DFT results

r²SCAN+rVV10 run on Si(111) covered with hydrogen except at the reacting site, gain peak (mostly the symmetric Ge-H stretch of GeH3 bonded to Si) in the infrared difference spectrum (after less before, reacting groups only, field normal to the surface, 20 cm-1 line width) of the step GeH4(g) → GeH3* + H* (at two neighbouring top atoms (bare Si and bare Si)), simulation cell of 1.2 nm² (remark: not checked against measurements; this method's intensities are noisy on Si and Ge, and weak ones by twofold or more; the product may have lower forms) finished: increase in I_IR per cell, reported as one line of the same peak amplitude = 31 km/mol
r²SCAN+rVV10 run on α-cristobalite SiO2(101) surface with 4.9 single silanol groups per nm², gain peak (mostly the O-H stretch of hydrogen-bonded OH bonded to Si) in the infrared difference spectrum (after less before, reacting groups only, field normal to the surface, 20 cm-1 line width) of the step Hf-O-H* + HfCl4 → Hf-O-HfCl3* + HCl (earlier: HfCl4 binds at O-H and loses Cl as HCl, then H2O replaces the grafted group's Cl with OH, releasing HCl (three times)), simulation cell of 1.6 nm² (remark: not checked against measurements; the product may have lower forms) finished: increase in I_IR per cell, reported as one line of the same peak amplitude = 130 km/mol